First-principles data

compound, symmetry, case, theory, remark, result
TaN, P-62m, -, LAK, -, average DOS within approximately ±0.2 eV of the Fermi level 0.074 states/eV per atom
hcp hafnium metal, -, -, LDA, -, average DOS within approximately ±0.2 eV of the Fermi level 0.805 states/eV per atom
GaHg2Ni3, P4/mmm, +1.5% [110] uniaxial strain, PBE, -, average DOS within approximately ±0.2 eV of the Fermi level 0.576 states/eV per atom; strain energy 0.934 meV/atom; uniaxial stress (tension positive) 1.457 GPa
Al2FeCrGe2, P-4m2, "biaxial ε∥ = +2%, (100) plane", PBEsol, -, average DOS within approximately ±0.2 eV of the Fermi level 0.467 states/eV per atom; spin polarization near the Fermi level -33.63 %; maximum atom-resolved spin moment 1.849 μ_B; strain energy 8.766 meV/atom; half-trace of the in-plane stress tensor (compression negative) 4.767 GPa
Lu8Te, P-62m, -2% uniaxial strain along [11-20], r²SCAN+SOC, -, average DOS within approximately ±0.2 eV of the Fermi level 0.837 states/eV per atom
VTaBe2B2, P-6m2, -, MS2, -, average DOS within approximately ±0.2 eV of the Fermi level 0.119 states/eV per atom
PtSSe, C2/m, "biaxial ε∥ = +1.5%, (010) plane", PBE+D3(BJ), doubtful, average DOS within approximately ±0.2 eV of the Fermi level 0.133 states/eV per atom
Ni2PdPtGe4, Pm, "biaxial ε∥ = +2.4%, (001) plane", PBE, -, average DOS within approximately ±0.2 eV of the Fermi level 0.265 states/eV per atom
NiFeMn, Imm2, "biaxial ε∥ = -2.4%, (001) plane", vdW-DF-cx, "doubtful: the average over energy may be far from the value at the Fermi level itself, and can even change the other way", average DOS within approximately ±0.2 eV of the Fermi level 1.422 states/eV per atom
CuPt, Cmmm, under 12 GPa pressure, PBEsol, -, average DOS within approximately ±0.2 eV of the Fermi level 0.426 states/eV per atom; average Fermi velocity 7.745 10⁵ m/s; ΔH relative to the CsCl structure type 31.09 meV/atom
TiTaRuCu, F-43m, at 2 GPa, PBE, -, average DOS within approximately ±0.2 eV of the Fermi level 0.791 states/eV per atom; average Fermi velocity 2.643 10⁵ m/s
MoTiCN, P3m1, keeping the ZrMoCN lattice, PBEsol, -, average DOS within approximately ±0.2 eV of the Fermi level 0.986 states/eV per atom; average Fermi velocity 2.264 10⁵ m/s